First-principles data

crystal	system	theory	remark	surface reaction barrier from the adsorbed reactant, E_act [eV]	transition-state energy relative to the separated reactants [eV]	reverse reaction barrier relative to the adsorbed product state [eV]
silanol-terminated SiO2(101) in the α-cristobalite structure, αOH = 4.9 OH/nm² (single silanols only)	reaction O-AlEt2* + H2O → O-AlEt(OH)* + C2H6 (co-reactant's ligand exchange; following O-H* + AlEt3 → O-AlEt2* + C2H6; the grafted Al is bonded to one O and one OH of the surface), 1.63 nm² slab cell	RPBE//r2SCAN+rVV10	r2SCAN+rVV10 missed its lab check on barriers	0.71	0.07	1.25